Calculated properties

At the PBEsol level, magnesium (Mg) [Im-3m] (structure optimized with r2SCAN) (remark: the lattice has imaginary phonons at 295 K in one or more functionals) shows an average Fermi velocity of 12.5 ×10⁵ m/s.